Computed values

Formula & Case & Theory & Remark & Result \\
\hline
amorphous indium gallium zinc oxide with an atomic ratio of In:Ga:Zn = 2:1:1 & O atom (bonded to 4 In; 3.50 Å from the defect) at an O vacancy (charge 0; the missing O was bonded to 1 In and 2 Ga; nearest metals Ga at 1.1 Å, Ga at 1.7 Å, In at 2.6 Å, In at 3.0 Å and Zn at 3.3 Å) & LAK on r²SCAN geometries & such values missed their lab check; a learned potential made the glass; the sign means little, as η is near 1 & nuclear quadrupole coupling constant C_Q of ¹⁷O -1.85 MHz \\
amorphous indium gallium zinc oxide with an atomic ratio of In:Ga:Zn = 1:1:4 & O atom (bonded to 1 Ga and 2 Zn; 2.59 Å from the defect) at an O vacancy holding one H (charge -1; as H on metal; the missing O was bonded to 1 In and 2 Zn; nearest metals Zn at 1.6 Å, Zn at 1.8 Å, In at 1.8 Å, Zn at 2.8 Å and In at 2.9 Å) & r²SCAN & such values missed their lab check; a learned potential made the glass; metals trap two of the electrons, and in HSE06 such forms are almost never as stable as charge +1 & nuclear quadrupole coupling constant C_Q of ¹⁷O 4.21 MHz; EFG tensor asymmetry 0.48 \\
amorphous indium gallium zinc oxide with an atomic ratio of In:Ga:Zn = 2:3:1 & O atom (bonded to 1 In and 2 Ga; 3.47 Å from the defect) at an O vacancy holding two H (charge 0; as two H on metals; the missing O was bonded to 1 In and 2 Ga; nearest metals Ga at 1.8 Å, In at 2.2 Å, Ga at 2.4 Å, Ga at 3.4 Å and Ga at 3.8 Å) & LAK on r²SCAN geometries & such values missed their lab check; a learned potential made the glass & nuclear quadrupole coupling constant C_Q of ¹⁷O 4.67 MHz \\
amorphous Ga-Zn oxide (Ga:Zn = 5:1) & O atom (bonded to 3 Ga; 3.09 Å from the defect) at an O vacancy with one H 2.2 Å away (charge -1; as H on metal; the missing O was bonded to 2 Ga and 1 Zn; the metals nearest to the vacant site are Ga at 1.6 Å, Ga at 1.7 Å, Zn at 2.4 Å, Ga at 3.0 Å and Ga at 3.1 Å) & r²SCAN & such values missed their lab check; a learned potential made the glass; metals trap two of the electrons & nuclear quadrupole coupling constant C_Q of ¹⁷O 3.65 MHz; EFG tensor asymmetry 0.59 \\